First-principles data

[r2SCAN+rVV10] Fm-3m Ca(110)/Fm-3m LiBr(110), lattice match 3 (remark: this method failed a lab check: work of separation): work of separation = 0.701 J/m^2
[r2SCAN+rVV10] R-3m CaCN₂(01-12)/P6₃mc ZnO(11-20): work of separation = 0.817 J/m^2, minimum atom–atom distance between film and substrate = 2.02 angstrom, interfacial dipole = -0.833 eV